With r²SCAN-D4//ωB97X-D3(BJ), we obtain for the dissociative (e,2e) ionization of gas-phase AlCl2(PH3) to PH3⁺ and neutral AlCl2 (remark: not checked against measurements) a thermodynamic threshold (T = 0 K) of 10.27 eV.

Calculations on an O atom (bonded to 3 In at 2.03 to 2.16 Å) in amorphous In2O3 (defect-free, quenched sample 4) with r²SCAN with semicore states (remark: such values missed their lab check; a learned potential made the glass) yield a ¹⁷O QCC (C_Q) of 4.81 MHz.

With r²SCAN on r²SCAN+rVV10 geometries, we obtain for a Cl atom (bonded to Zr) of intact adsorbed ZrCl4 on monoclinic HfO2(-111) hydroxylated to 2.3 bridged and 2.3 terminal OH groups/nm² (surface concentration Γ = 0.76 nm⁻²) (remark: at best metastable, as a reacted form is lower; a bond of the surface opens) an initial-state Bader charge of Cl (no core hole) of -0.61 e, a final-state Bader charge of Cl, including the core-hole charge of 0.08 e and a Bader electron gain ΔN of the adsorbate in response to core ionization (overestimates the transferred charge) of 0.26.

Calculations on the gas-phase reaction MoO2(iPr-amd)2 + NH3 → MoO2(NH2)(iPr-amd) + HiPr-amd (iPr-amd: N,N'-diisopropylacetamidinato) with transition-state theory on ωB97M-V//PBE0-D3(BJ) (remark: not checked against measurements; the barrier from the reactants' complex may be much higher) yield a lg(k′/s⁻¹) at 200 °C and 100 Pa coreactant partial pressure, pseudo-first-order of -7.3, a lg(k′/s⁻¹) at 300 °C and 100 Pa coreactant partial pressure, pseudo-first-order of -5.8 and a lg(k′/s⁻¹) at 400 °C and 100 Pa coreactant partial pressure, pseudo-first-order of -4.7.